According to rev-vdW-DF2, CH3N(CH3)CHC(CH3)O on the (001) face of Al/Cu-terminated η2-CuAl in the b < c < a setting has a shortest O–Al bond length between adsorbate and surface of 1.84 angstrom, a shortest C–Al bond length between adsorbate and surface of 2.45 angstrom, a shortest N–Al bond length between adsorbate and surface of 2.16 angstrom, a maximum C-C bond length within the adsorbate of 1.50 angstrom, a C–O bond length in the adsorbate of 1.31 angstrom and a max. C-N bond length (adsorbate) of 1.49 angstrom.